AgCuGeSe$_3$ in Cc, point defect $\mathrm{Ge_{Cu}}$, at the chemical potential limit most favorable to the defect | r2SCAN with HSE06 band edges (remark: further charges may be stable) | midgap formation energy: 1.00 eV
Sr3Al3Ge2SbO14 in P321, Mg on Al's site, in the growth that favours it most | r2SCAN with HSE06 band edges (remark: further charges may be stable) | midgap formation energy: 0.58 eV
Zn$_5$Te$_4$S in Imm2, point defect $\mathrm{Te_{S}}$, at the chemical potential limit most favorable to the defect | r2SCAN+rVV10 with HSE06 band edges (remark: Its formation energy is below zero at every Fermi level, so either the crystal takes up this defect in bulk, or a competing phase that would limit it isn't listed) | midgap formation energy: -0.24 eV
TmAgSe2 in P212121, F on Se's site, site 4a at 0.23 0.58 0.73, in the growth that favours it most | r2SCAN with HSE06 band edges | midgap formation energy: 1.81 eV
K$_4$Nb$_8$SiO$_{18}$(PO$_4$)$_4$ in P-4m2, point defect $\mathrm{Ba_{K}}$, lattice site 1a (0 0 0), growth environment most favourable for its incorporation | r2SCAN with HSE06 band edges (remark: By its imaginary polar vibration the perfect crystal would distort at 0 K, and these numbers are for the undistorted form) | midgap formation energy: -1.07 eV
Sr$_3$Ga$_3$SbSi$_2$O$_{14}$ in P321, point defect $\mathrm{N_{O}}$, 6g (0.09, 0.22, 0.77), in the defect's most favourable growth limit | r2SCAN with HSE06 band edges | midgap formation energy: 3.07 eV
strontium molybdate (SrMoO$_4$) in P2$_1$/c, point defect $\mathrm{H_{i}}$, at the chemical potential limit most favorable to the defect | r2SCAN with HSE06 band edges | midgap formation energy: 0.36 eV
SrSc$_2$S$_4$ in Pnma, point defect $\mathrm{Mg_{Sc}}$, 4c site at fractional coordinates (0.06, 0.25, 0.39), growth optimized for forming this defect | r2SCAN with HSE06 band edges (remark: further charges may be stable) | midgap formation energy: 0.11 eV
hexagonal lithium phosphide, point defect $\mathrm{Cu_{Li}}$, Wyckoff position 2b at (0, 0, 0.25), most favourable chemical potential limit for the defect | r2SCAN with HSE06 band edges | midgap formation energy: 0.16 eV
BaAg2GeSe4 in I222, N on Se's site, in the growth that favours it most | r2SCAN+rVV10 with HSE06 band edges | midgap formation energy: 2.65 eV
Ba2InNbO6 in Fm-3m, K on Ba's site, in the growth that favours it most | r2SCAN with HSE06 band edges | midgap formation energy: -0.46 eV
RhSnS in P2$_1$/c, point defect $\mathrm{As_{S}}$, at the chemical potential limit most favorable to the defect | r2SCAN with HSE06 band edges | midgap formation energy: 0.85 eV
AgCd$_2$GaSe$_4$ in I-42m, point defect $\mathrm{Tm_{Cd}}$, at the chemical potential limit most favorable to the defect | r2SCAN+rVV10 with HSE06 band edges | midgap formation energy: 1.06 eV
CaGe4O9 in C2, interstitial O, in the growth that favours it most | r2SCAN with HSE06 band edges | midgap formation energy: 2.67 eV
Bi$_3$GaS$_6$ in Cmc2$_1$, point defect $\mathrm{Mg_{Ga}}$, at the chemical potential limit most favorable to the defect | r2SCAN+rVV10 with HSE06 band edges | midgap formation energy: 0.83 eV
paralstonite barium calcium carbonate, point defect $\mathrm{Ca_{i}}$, at the chemical potential limit most favorable to the defect | r2SCAN with HSE06 band edges (remark: further charges may be stable) | midgap formation energy: 2.42 eV